| compound | system | theory | remark | average S–O bond length over 2 bonds to the defect S [Å] |
|---|---|---|---|---|
| ZnO | Na at the Zn position paired with S at the O position (NaZn–SO), charge +3, C1 but nearly Cs symmetry | PBEsol at r2SCAN's lattice | further local modes may be missing | 1.634 |
| monoclinic HfO2 | Mg at the Hf position paired with S at the O position (MgHf–SO), charge +2, at a 3-fold site of O, C1 symmetry | HSE06 at r2SCAN's lattice | - | 1.581 |
| low quartz (SiO2) | Mg at the Si position paired with S at the O position (MgSi–SO), charge +2, C1 symmetry | PBEsol at r2SCAN's lattice | - | 1.614 |